HgGaSe2 (space group I4/mcm), pressurized to 4 GPa | SCAN | N(E) within ~0.2 eV of E_F: 0.413 states/eV per atom